We ran r²SCAN+D3(BJ)-ATM+SOC on the (100) surface of BaAg2InSe4 (No. 121) (3.6 Å thick layer) and found that its theoretical band gap Eg is 0.00 eV.